DFT results

Formula	Space group	Theory	N_v at 300 K [per cm³]	Energy separation to the next valence band of the same spin [eV]	Energy spacing ΔE between the α- and β-spin valence-band tops [eV]
CaCmV2O6	Pc	r²SCAN+U	3.2e+20	0.00	1.45
Zn3Mn2Si4O14	C2/c	r²SCAN+U	4.8e+20	0.12	0.76
ZnPuO4	Pnc2	r2SCAN	1.3e+20	0.29	0.74
MnCr2F8	I-42m	r²SCAN+U	7.3e+20	0.01	1.98
CuPuF6	P-1	r2SCAN	1.2e+20	0.52	1.06
LaMg2CrN4	Pmn2_1	r2SCAN	4.3e+20	0.00	1.58
Al4Pu4O11	Pm	r2SCAN	6.3e+19	0.58	0.03
Tl4PbPu3O12	Im-3m	r2SCAN	4.3e+19	0.20	0.68